Calculated properties

Formula; Case; Method; Remark; O 1s BE shift (initial state only) vs. mean O BE of the defect-free film [eV]; O 1s binding energy shift without final-state effects, relative to the same atom in the absence of the defect [eV]
amorphous InGaZnO4; "O atom (bonded to 1 In, 1 Ga and 1 Zn; 3.32 Å from the defect) at an O vacancy (charge +2; the missing O was bonded to 2 Ga and 1 Zn; nearest metals Ga at 2.1 Å, Zn at 2.2 Å, Ga at 2.6 Å, Zn at 3.0 Å and In at 3.2 Å)"; DFT-r2SCAN; "not checked against measurements; a learned potential made the glass; without the cell's charged background, about 0.2 eV higher per unit of positive charge; with the core hole its sign may differ"; -0.13; -0.02